Simulation summary

1. chalcopyrite CdSnAs2 [I-42d]: PET-OMAD-S (machine-learned potential) elastic constant C44 33.04 GPa, Poisson's ratio (Hill average) 0.302, longitudinal speed of sound in a polycrystal 3.918 km/s, transverse speed of sound in a polycrystal 2.086 km/s, elastic Debye temperature 228.5 K; vs measured: transverse speed of sound = 2.06 km/s, Debye temperature = 223 K (from elastic constants)
2. MoCoCu2 [P4mm]: MACE-MPA-0 (machine-learned potential) elastic constant C44 97.26 GPa, Poisson's ratio (Hill average) 0.352, longitudinal speed of sound in a polycrystal 4.853 km/s, transverse speed of sound in a polycrystal 2.321 km/s, elastic Debye temperature 332.8 K
3. AuCu3-type ScIn3 [Pm-3m]: PBEsol elastic constant C44 26.09 GPa, Poisson's ratio (Hill average) 0.322, longitudinal speed of sound in a polycrystal 3.717 km/s, transverse speed of sound in a polycrystal 1.903 km/s, elastic Debye temperature 226.2 K
4. NbVC [P3m1]: PET-OMAD-S (machine-learned potential) elastic constant C44 47.15 GPa, Poisson's ratio (Hill average) 0.345, longitudinal speed of sound in a polycrystal 6.497 km/s, transverse speed of sound in a polycrystal 3.161 km/s, elastic Debye temperature 459.1 K
5. HgZnS2 [P63mc]: Stillinger-Weber (force field) elastic constant C44 23.31 GPa, Poisson's ratio (Hill average) 0.353, longitudinal speed of sound in a polycrystal 4.503 km/s, transverse speed of sound in a polycrystal 2.146 km/s, elastic Debye temperature 255.2 K
6. LiRhGa2 [Fm-3m]: PBEsol elastic constant C44 86.68 GPa, Poisson's ratio (Hill average) 0.346
7. ZrTi2HfN4 [P4mm]: MACE-MPA-0 (machine-learned potential) elastic constant C44 105.3 GPa, Poisson's ratio (Hill average) 0.284, longitudinal speed of sound in a polycrystal 7.377 km/s, transverse speed of sound in a polycrystal 4.054 km/s, elastic Debye temperature 606.2 K
8. rocksalt LaSb [Fm-3m]: PBEsol elastic constant C44 17.99 GPa, Poisson's ratio (Hill average) 0.271, longitudinal speed of sound in a polycrystal 3.915 km/s, transverse speed of sound in a polycrystal 2.195 km/s, elastic Debye temperature 225.4 K; vs measured: Debye temperature = 190 K (NaCl type, single crystal)